First-principles data

Within DFT-r2SCAN, tetragonal LiNiVF₆ in No. 102 is found to have a largest single-site spin moment (m_max) of 1.840 Bohr magnetons.